Calculated properties

formula	case	functional	remark	log10 of the uptake rate ratio of Ru(0001) to HfO2 at 150 °C	log10 of the uptake rate ratio of Ru(0001) to HfO2 at 250 °C
clean ruthenium (0001) versus OH-terminated amorphous HfO2 (6.7 OH/nm²)	initial uptake of (cyclopentadienyl)tris(dimethylamido)hafnium after the inhibitor (dimethylamino)trimethylsilane (100 Pa; a full layer wherever it stays), precursor partial pressure 10 Pa	transition-state theory on rev-vdW-DF2//r2SCAN+rVV10 (no better than guessing on published processes)	this method missed its lab check on sticking probabilities; first steps on ideal surfaces, not a film's selectivity; one patch of a glass that a learned potential made; this approach missed its lab check on selectivity; uptake on HfO2 is rough; uptake on Ru(0001) may be too high	11.6	9.4